Calculations on a 2D slab of As (+3% in-plane uniaxial strain perpendicular to the shortest lattice vector) with revTPSS yield a CBM depth below vacuum of 3.78 eV.
With GGA-PBEsol, we obtain for EuSn3 (space group P4/mmm) a ρ_calc of 8.248 g/cm3, an average nearest-neighbour interatomic distance of 3.305 Å, a cell parameter a of 4.673 Å, a unit-cell parameter c of 4.683 Å and a mean distance between the europium site and the 12 closest atoms of 3.307 Å.
Calculations on ordered W0.5Mo0.5S0.5Te1.5 (space group P3m1) (under uniaxial strain of -2.4% in the [1-100] direction) with rVV10 (remark: doubtful: the gap is so narrow that the bands may be inverted) yield a m_h* (harmonic average over directions) of 1.247 m_e.
Calculations on a 2D slab of BiSbGa2Te6 (biaxially strained in plane by +6%) with GGA-PBE (remark: doubtful) yield a m_h* (harmonic average over directions) of 0.527 m_e.
With PBE0@PBE, we obtain for a sheet of ZrSn2PtSe8 a computed E_g^dir of 1.581 eV.
Calculations on Sr2HfTiO6 (space group Pmm2) with GGA-PBEsol yield an atomic volume of 12.9 Å^3/atom.
With r²SCAN, we obtain for θ-CuGa2 an electronic density of states near the Fermi level (within about 0.2 eV) of 0.244 states/eV per atom and a mean Fermi speed of 11.12 10⁵ m/s.
Calculations on ordered YScAl0.5In0.5N3 (space group P2/m) (-4.5% (001) biaxial strain) with r²SCAN (remark: doubtful) yield a m_h* (harmonic average over directions) of 0.469 m_e.
With r²SCAN+rVV10, we obtain for PbGe3S4 (space group Pm) (on the lattice of PbGe3Se4) an electron band mass of 0.39 m_e.
Calculations on YPd2Si2 (space group I4/mmm) with PET-MAD-S 1.6 (machine-learned potential) yield an isotropic shear modulus μ (Hill approximation) of 56.84 GPa, a Hill Young's modulus E_H of 148.7 GPa, an elastic tensor component C11 of 194.0 GPa, an elastic tensor component C12 of 71.17 GPa, an elastic tensor component C13 of 109.0 GPa and an elastic tensor component C33 of 203.9 GPa.
Calculations on Ru2RhPt (space group P3m1) with MACE-MPA-0 (machine-learned potential) yield an atomic volume of 14.3 Å^3/atom.
Calculations on a 2D slab of BePS3 with GGA-PBEsol yield an IP of 6.01 eV.
With GGA-PBE, we obtain for ordered Sn0.25Si0.25Ge0.5 (space group I-42d) (uniaxial [001] strain of +2%, laterally clamped) (remark: without LO-TO splitting) a highest-frequency Γ mode without LO–TO splitting of 360 cm⁻¹.
With GGA-PBE, we obtain for Ca4ZnO5 (space group I4/mmm) an electron band mass of 0.47 m_e.
Calculations on ordered Ga0.5Al0.5As (space group P3m1) (P3m1 chemical order, 33% hetero-pairs) with GGA-PBE yield an energy per atom referenced to the P3m1-ordered phase with 17% unlike pairs of 0.680 meV atom⁻¹.
With GW (G0W0 from PBE), we obtain for BaO (space group P4/nmm) a computed band gap of 4.56 eV. In experiments on BaO (Fm-3m), the band gap is 4.2 eV (single crystal).